{"compound": "a-InZnO (In:Zn = 2:1)", "system": "O atom (neighbours Zn at 1.98 Å (which has 4 O), In at 2.11 Å (5 O), Zn at 2.14 Å (4 O), In at 2.19 Å (5 O)), quenched structure 8, no defects, broadening of 1 eV, energy axis shifted so the ZnO peak matches experiment", "method": "r²SCAN with a full core hole", "remark": "not checked against measurements; a learned potential made the glass", "oxygen K-edge photoabsorption cross section at peak 1 of 4 [Mb]": 1.01, "O K-edge absorption cross section at the 2nd of 4 peaks [Mb]": 0.89, "O K-edge XANES intensity at the top of peak 3 of 4 (as a cross section) [Mb]": 0.62, "O K-edge NEXAFS peak height (absolute cross section, 4th of 4 peaks) [Mb]": 0.31}
{"compound": "zinc-blende InP", "space_group": "F-43m", "system": "B_In–H_i, charge 0, spin 1/2, about C3v symmetry, nucleus: H with 1 B at 1.27 Å, part of the defect, 1.94 Å from the atom with the most spin", "method": "PBEsol on HSE06 geometries", "remark": "this charge is never the stable one", "isotropic ¹H HFCC a_iso [MHz]": 82.3, "T(¹H) (A∥ = A_iso + 2T) [MHz]": 20.5, "N↑ − N↓ in the atom's Voronoi cell [electrons]": 0.124}
{"compound": "Re", "space_group": "P63/mmc", "system": "O_i defect, in equilibrium with H2O and H2 at 1 bar each, compound phases excluded", "method": "r²SCAN+rVV10 on rescaled r²SCAN geometries", "remark": "the same calculation in r2SCAN missed its lab check on heats of solution", "log10 of the oxygen solubility (atoms per host atom) at 100 °C": -33.2, "log10 of the oxygen solubility (atoms per host atom) at 400 °C": -19.4, "log10 of the oxygen solubility (atoms per host atom) at 800 °C": -12.9}
{"compound": "diamond cubic Si", "space_group": "Fd-3m", "system": "Au_Si–Si_i, spin state with total moment 1 μB for defect charge 0 and 0 μB for defect charge -1, metastable form of the defect at charge -1", "method": "DFT (r2SCAN)", "remark": "it has rearranged away from the named sites; one charge is never the lowest (negative U); one charge would lose its carrier to a band", "mass-weighted atomic displacement between the relaxed 0 and -1 charge states [amu^½ Å]": 0.23, "ΔR_max between charge states 0 and -1 [Å]": 0.01}
{"compound": "zircon-type HfSiO4", "system": "Cu_Hf defect, charge -3, atom: Hf with 8 O at 2.00 to 2.37 Å, 3.5 Å from the defect", "method": "DFT (r2SCAN)", "QTAIM atomic charge of Hf in the ground state [e]": 2.73}
{"compound": "thermal ALD of Ni2Al3 on Al-terminated Ni2Al3(10-11) from Ni(acac)2, then Al(CH3)2Cl, then H2", "system": "doses: 10 Pa for 2 s then 100 Pa for 10 s then 100 Pa for 10 s, with 5 s purges, acac: acetylacetonate", "method": "a mean-field microkinetic model on rev-vdW-DF2 (worse than guessing on published processes)", "remark": "this model missed its lab check; the precursor already loosens a ligand as it lands; the model has no sink for the precursor's carbon, so any that stays limits growth; saturation is unsure, as dense layers rebuild the surface; no growth of Ni2Al3, with solid C favoured; that may be false, as this functional puts deposition too far uphill", "net Al growth per cycle at 100 °C [atoms/nm²]": 0.00, "net Ni growth per cycle at 100 °C [atoms/nm²]": 0.00, "net Al growth per cycle at 200 °C [atoms/nm²]": 0.00, "net Ni growth per cycle at 200 °C [atoms/nm²]": 0.00}
{"compound": "dissociation of adsorbed HCOOH into adsorbed HCO and OH on Rh(211) with 1.7 cyclopentadienyl (Cp) per nm² already adsorbed", "system": "periodic surface cell of 1.78 square nanometres", "method": "harmonic transition-state theory on r²SCAN+rVV10//rev-vdW-DF2", "remark": "the same calculation in rev-vdW-DF2 missed its lab check on clean surfaces' barriers; the search may have missed a lower arrangement of the layer; any barrier to entering the layer is left out; the slab's lower magnetic state isn't used", "log10(reaction probability per collision from the gas) at 300 °C, site blocking by the layer ignored": 0.0}
{"compound": "the aqueous equilibrium [Ge(C2O4)(OH)4]²⁻ + C2H2O4 ⇌ [Ge(C2O4)2(OH)2]²⁻ + 2 H2O", "system": "ligand, in any protonation state: oxalate", "method": "ωB97M-V/SMD//B3LYP-D4 with no outer waters", "remark": "not checked against measurements, and ωB97M-V/SMD's mean absolute error on binding constants is 9.3 log units", "log K at 25 °C": 17.0, "standard reaction free energy ΔG° at 25 °C [kJ/mol]": -97.0}
{"compound": "bare hexagonal La2O3(0001)", "system": "Si atom (in C3H9Si; bonded to 3 C, and to O of the surface) of reacted SiMe3Cl (split into C3H9Si (on O) and Cl (on La)), coverage 0.83 per nm²", "method": "r²SCAN ΔSCF on r²SCAN+rVV10 geometries", "remark": "not checked against measurements; other products may be lower; a little less sure, as it converged slowly", "Si 2p3/2 BE shift referenced to Si attached to 3 C and one Cl in chlorotrimethylsilane vapor [eV]": -1.42, "screening contribution to the Si 2p3/2 binding-energy shift relative to Si bonded to 3 C and Cl in chlorotrimethylsilane vapour [eV]": -1.00}
{"compound": "Ta", "space_group": "Im-3m", "system": "randomly distributed Re_Ta substitutional defects, defect-to-lattice-site ratio 12.0:100", "method": "r²SCAN on PBEsol geometries", "rough proportion of the projected density of states (PDOS) at the Fermi energy due to tantalum [%]": 94, "rough proportion of the projected density of states (PDOS) at the Fermi energy due to rhenium [%]": 6}
{"compound": "zinc-blende ZnS", "space_group": "F-43m", "system": "Re on Zn's site", "method": "DFT (r2SCAN)", "remark": "this charge state isn't settled", "nearest-neighbour Re–S distance, charge state -1 [Å]": 2.33, "magnitude of the Re displacement from its lattice site for defect charge -1 [Å]": 0.08}
{"compound": "europium-doped HfO2 in the polar Pca2_1 phase, Eu on 12.5% of cation sites with compensating V_O on 3.12% of O sites", "system": "zero stress, single Hf28Eu4O62 SQS, homogeneous polarization switching via the tetragonal phase", "method": "HSE06 on r²SCAN+rVV10 geometries", "remark": "not checked against measurements; the tetragonal structure is distorted; the reversed state isn't stable", "activation energy to reach the tetragonal phase [meV per formula unit]": 41.6}
{"compound": "pristine molybdenum (110) substrate", "system": "Hf atom (bonded to 4 O, and to Mo of the surface) of intact adsorbed Hf(OtBu)4, at a coverage of 0.65/nm²", "method": "PBEsol ΔSCF on r²SCAN+rVV10 geometries", "remark": "not checked against measurements; less sure for a transition metal in a compound", "core-level Hf 4f7/2 binding-energy shift (relative to Hf bonded to 4 O in gaseous Hf(OtBu)4, after adding the adsorbate-free surface's work function) [eV]": -1.06}
{"compound": "amorphous mixed oxide of indium, gallium and zinc in the atomic proportions 3:2:1", "system": "Zn atom (bonded to 4 O; 3.39 Å from the defect) at interstitial H (charge -1; as H on metal; nearest metals In at 1.8 Å, Ga at 2.0 Å, Zn at 2.0 Å, Ga at 2.8 Å and Ga at 3.1 Å)", "method": "HSE06 on r²SCAN geometries", "remark": "such values missed their lab check; a learned potential made the glass; usually not the lowest form at this charge", "electric quadrupole interaction constant C_Q(⁶⁷Zn) [MHz]": 33.4}
{"compound": "•N≡Si2Al dangling bond with an added H, near the interface of Si3N4 on polar-face Al0.25Ga0.75N", "system": "Al0.25Ga0.75N(0001) metal face/a-Si3N4 interface 1, 1.1 Å into the Si3N4", "method": "hybrid DFT (HSE06)", "remark": "one site in one model", "integrated spin density in charge state 0 [Bohr magnetons]": 0.00}
{"compound": "zinc-blende CdTe", "system": "Ta_Cd defect", "method": "DD-RSH-CAM", "remark": "spin-orbit coupling matters here, and is left out; less sure for a partly filled d or f shell; a charge may not be stable", "triple donor level (2+/3+) above Ev [eV]": 0.21, "triple donor level (2+/3+) below Ec [eV]": 1.76}
{"compound": "CH3 adsorbed on Al/Ru-terminated RuAl(110)", "method": "r²SCAN+rVV10//rev-vdW-DF2", "remark": "the same calculation in rev-vdW-DF2 missed its lab check; the slab's lower magnetic state isn't used", "adsorption energy E_ads (negative = bound) [eV]": -2.17, "energy of formation from CH4(g) and H2(g) [eV]": 0.18}
{"compound": "gas-phase ligand exchange SiHCl3 + Si(CH3)3(N(CH3)2) → SiHCl2N(CH3)2 + SiCl(CH3)3", "method": "transition-state theory with Eckart tunneling on ωB97M-V//ωB97X-D3(BJ)", "remark": "not checked against measurements; part of the path wasn't followed, so the barrier may be higher", "log10 of the per-collision reaction probability at 100 °C in the high-pressure limit": -20.1, "log10 of the per-collision reaction probability at 200 °C in the high-pressure limit": -17.5, "log10 of the per-collision reaction probability at 300 °C in the high-pressure limit": -15.7, "log10 of the per-collision reaction probability at 400 °C in the high-pressure limit": -14.5}
{"compound": "a-InGaO (In:Ga = 1:1)", "system": "In atom (bonded to 5 O; 2.95 Å from the defect) at an O vacancy holding two H (charge +2; as one H on metal and a hydroxyl; the missing O was bonded to 2 In and 1 Ga; nearest metals Ga at 1.8 Å, In at 2.3 Å, In at 2.9 Å, In at 3.7 Å and Ga at 3.7 Å)", "method": "LAK on r²SCAN geometries", "remark": "such values missed their lab check, which had only other elements; a learned potential made the glass", "¹¹⁵In C_Q [MHz]": 376}
{"compound": "F-terminated Si0.5Ge0.5(100)-(2×1) with one F per dimer atom", "system": "etch step (*Ge)(*Si)GeF2 + F2(g) → (*Si)GeF3 + *GeF (F2 breaking the Ge-Ge back bond; once the site has reacted with 1 F2), the Ge whose 2.43 Å bond is severed, initially bonded to F (1.72, 1.78 Å), Si (2.40 Å) and Ge (2.43 Å), simulation cell of 1.22 nm²", "method": "HSE06-D3(BJ)//r²SCAN+rVV10", "remark": "not checked against measurements; one random arrangement of the alloy", "ΔE_rxn from isolated reactants to product [eV]": -5.64, "E(product) − E(separated reactants) at the best site found [eV]": -5.84}
{"compound": "monoclinic (P21/c) Hf0.5Zr0.5O2 with Tm on 6.25% of the cation sites and compensating vacancies on 1.56% of the O sites", "system": "stress-free, one quasi-random Hf15Zr15Tm2O63 cell", "method": "r²SCAN+rVV10", "remark": "not checked against measurements", "shortest edge length of the pseudo-cubic unit cell [Å]": 5.143, "intermediate axis length of the pseudocubic unit cell [Å]": 5.207, "longest pseudocubic lattice constant [Å]": 5.304}
{"compound": "gas-phase dissociative electron attachment e⁻ + Zr(NMe2)3(OSiH3) → Zr(NMe2)3 + SiH3O⁻", "method": "ωB97M-V//ωB97X-D3(BJ)", "remark": "not checked against measurements", "thermochemical onset at 0 K [eV]": 2.71}
{"compound": "phosphosilicate glass with one P to eight Si (modelled as Si32P4O74)", "system": "reaction Si-O + H2S → Si-SH + H-O of one molecule with one Si-O bond, lowest found in a search over such bonds", "method": "rev-vdW-DF2 on r²SCAN+rVV10 geometries", "remark": "barely checked against measurements; the glass is a bond-switching model; probably about 0.2 eV too low, to judge by coupled cluster on molecules", "relative TS energy ΔETS (w.r.t. the gas-phase reactant and guest-free glass) [eV]": 0.99}
{"compound": "α-Ga2O3 (R-3c) with W on 6.25% of the Ga sites (2.6×10²¹ cm⁻³)", "system": "periodic array of neutral dopants, at the undoped r2SCAN lattice, no spin-orbit coupling", "method": "LAK on r²SCAN geometries", "remark": "not checked against measurements", "calculated centroid of the majority-spin W d-derived in-gap level, measured from the valence band maximum [eV]": 3.58, "calculated low-energy edge of the majority-spin tungsten d level in the forbidden gap, referenced to the valence band top [eV]": 3.51, "calculated top of the majority-spin W d level in the gap above the valence band edge [eV]": 3.70, "filling of the majority-spin tungsten d level in the gap [%]": 100, "fraction on W of the majority-spin W d level in the gap [%]": 78}
{"compound": "WO3 in the amorphous state", "system": "reaction W-O + HF → W-F + H-O of one molecule with one W-O bond, for one 1.69 Å W–O bond taken as typical, the attacked W having 6 O neighbours and the leaving O having 1 W neighbours", "method": "r²SCAN on r²SCAN+rVV10 geometries", "remark": "not checked against measurements; a learned potential made the glass; its cells are open ones, with large voids; the search is unsure in glasses with a metal", "encounter complex energy relative to the infinitely separated molecule and glass [eV]": -0.35}
{"compound": "a-InGaZnO4 (cooling rate 270 K/ps)", "system": "In atom (bonded to 5 O; 2.80 Å from the defect) at an O vacancy with one H 3.6 Å away (charge -1; as H on metal; the missing O was bonded to 2 In and 1 Ga; the metals nearest to the vacant site are Zn at 1.5 Å, In at 1.9 Å, Zn at 2.1 Å, Zn at 2.6 Å and Ga at 3.0 Å)", "method": "DFT (r2SCAN)", "remark": "not checked against measurements; a learned potential made the glass; metals trap two of the electrons, and in HSE06 such forms are almost never as stable as charge +1; includes a lasting rearrangement of the glass; without the cell's charged background, about 0.2 eV higher per unit of positive charge; with the core hole its sign may differ", "In 1s BE shift (initial state only) vs. mean In BE of the defect-free film [eV]": 0.15, "In 1s binding energy shift without final-state effects, relative to the same atom in the absence of the defect [eV]": 0.17}
{"compound": "gas-phase ion-pair formation e⁻ + CrO2(OEt)2 → CrO(OEt)2⁺ + O⁻ + e⁻", "method": "PBE0-D3(BJ)//ωB97X-D3(BJ)", "remark": "not checked against measurements; the double hybrid and the other functionals disagree", "thermochemical onset at 0 K [eV]": 10.99}
{"compound": "cubic Y2O3", "space_group": "Ia-3", "system": "Ca on Y's site next to F on O's site, in its lowest form at each charge", "method": "hybrid DFT (HSE06)", "remark": "not checked against measurements", "donor level (0/1+) above Ev [eV]": 0.36, "dε(+1/0)/dP, referenced to the VBM [meV/GPa]": -10, "d[EC − ε(+1/0)]/dP [meV/GPa]": 39}
{"compound": "pristine copper (111) substrate", "system": "F atom (bonded to Si; one of 3 alike) of intact adsorbed SiF3, at a coverage of 1.14/nm²", "method": "PBEsol ΔSCF on r²SCAN+rVV10 geometries", "remark": "its lab check passed, but had no case like this", "F 1s binding energy (referenced to the Fermi level, calibrated to one measured line) [eV]": 685.45}
{"compound": "bare β-Si3N4(0001)", "system": "O atom (in C4H10AlO; bonded to C and Al, and to Si of the surface) of the adsorbed product of the step AlMe2(OiPr) → AlMe(OiPr)* + Me*, coverage 0.67 per nm²", "method": "HSE06 ΔSCF on r²SCAN+rVV10 geometries", "remark": "its lab check passed, but had no case like this; the surface is metastable, as it has a lower form; the product may have lower forms", "O 1s binding energy (referenced to the vacuum level of the adsorbate-free surface, calibrated to one measured line) [eV]": 538.33}
{"compound": "alpha-Al2O3", "space_group": "R-3c", "system": "Ca_Al–v_O, lowest formation energy configuration for each q", "method": "hybrid DFT (HSE06)", "remark": "not checked against measurements", "Ω_rel for q = -1 with EF at the valence-band maximum [Å^3]": 9.7, "ΔV_rel (q = -1, EF = EC) [Å^3]": 1.4, "dΔE_f/dε for (001) in-plane biaxial strain (positive in tension), q = -1, εF = 0 at the VBM [meV/%]": -388, "lowest slope of formation energy vs. tensile strain among defect orientations, uniaxial stress along [100], charge -1, Fermi level at the valence band maximum [meV/%]": -138, "strain coefficient of the formation energy (tension positive) for uniaxial loading along [100] with free lateral relaxation, most positive over orientations, charge -1, Fermi level at EV [meV/%]": -132}
{"compound": "dangling bond on a Ga atom bonded to three N, with Cl added, near the interface of SiO2 on GaN(1-100)", "system": "z = 0.6 Å into GaN, with z = 0 at interface 1", "method": "hybrid DFT (HSE06)", "remark": "one site in one model; this method missed its lab check", "isotropic 35Cl hyperfine parameter at the most spin-polarized atom in charge state +1 [MHz]": 73.0}